| Compound | Symmetry | Functional | Formation energy [eV per atom] |
|---|---|---|---|
| trigonal Pb4C3Ge | P3m1, no. 156 | rev-vdW-DF2 | 1.3 |